Simulation summary

According to r2SCAN+U, Na2SrPuBr8 (P2/m) has a cell volume per atom of 34.9 Å3/atom.

According to r2SCAN+rVV10, RbUSe2 (P63/mmc) has a cell volume per atom of 31.7 Å3/atom.

At the r2SCAN meta-GGA level, Hf2Se3 (R-3) shows a cell volume per atom of 22.9 Å3/atom.

According to r2SCAN meta-GGA, YSc3Ga4 (P4/mmm) has a cell volume per atom of 19.7 Å3/atom.

According to r2SCAN+rVV10, Rb2GaAlSe4 (Fddd) has a cell volume per atom of 31.0 Å3/atom.

At the r2SCAN meta-GGA level, Pd3Cu2Al (Cmmm) shows a cell volume per atom of 13.4 Å3/atom.

According to r2SCAN meta-GGA, AlCm3TiS7 (P63) has a cell volume per atom of 21.6 Å3/atom.

At the r2SCAN meta-GGA level, Ni3Cu2Ga2 (C2/m) shows a cell volume per atom of 11.7 Å3/atom.

At the r2SCAN meta-GGA level, Li2AgGeF8 (Cmmm) shows a cell volume per atom of 11.4 Å3/atom.

At the r2SCAN+rVV10 level, Ra3V2S8 (R-3m) shows a cell volume per atom of 27.1 Å3/atom.

At the r2SCAN+rVV10 level, C16H15N3 (P-1) shows a cell volume per atom of 8.7 Å3/atom.

According to r2SCAN meta-GGA, Zr4AsSe5 (C2/m) has a cell volume per atom of 23.8 Å3/atom.

According to r2SCAN meta-GGA, SrAg3Ge (P4/nmm) has a cell volume per atom of 22.3 Å3/atom.

At the r2SCAN meta-GGA level, Y3InGe (Fmm2) shows a cell volume per atom of 26.4 Å3/atom.

At the r2SCAN meta-GGA level, ScRuAl3 (Pm-3m) shows a cell volume per atom of 16.1 Å3/atom.

At the r2SCAN meta-GGA level, Y2CoPt (Amm2) shows a cell volume per atom of 21.9 Å3/atom.

According to r2SCAN+U, BiNiPtO6 (P42nm) has a cell volume per atom of 11.6 Å3/atom.

At the r2SCAN meta-GGA level, BaIrSnGe (P4/nmm) shows a cell volume per atom of 27.1 Å3/atom.

According to r2SCAN+U, CuMn2O5 (C2/c) has a cell volume per atom of 9.7 Å3/atom.

According to r2SCAN meta-GGA, CaNbO3 (P-1) has a cell volume per atom of 13.0 Å3/atom.

According to r2SCAN meta-GGA, Ag3NbO4 (Pmn21) has a cell volume per atom of 16.3 Å3/atom.

According to r2SCAN meta-GGA, La2Zn6Ga3 (P-62m) has a cell volume per atom of 19.5 Å3/atom.

According to r2SCAN meta-GGA, Co2FeSe4 (Cm) has a cell volume per atom of 17.4 Å3/atom.

According to r2SCAN meta-GGA, BaCuCmS3 (Cmcm) has a cell volume per atom of 23.9 Å3/atom.